First-principles data

When C<sub>24</sub>H<sub>24</sub>MnN<sub>6</sub>O<sub>4</sub> (P-1) is calculated with r2SCAN+rVV10, the stiffness matrix element C<sub>11</sub> is 32.3 GPa, the stiffness matrix element C<sub>12</sub> is 25.1 GPa, the stiffness matrix element C<sub>13</sub> is 16.3 GPa, the stiffness matrix element C<sub>22</sub> is 43.9 GPa, the stiffness matrix element C<sub>23</sub> is 18.7 GPa and the stiffness matrix element C<sub>33</sub> is 33.5 GPa.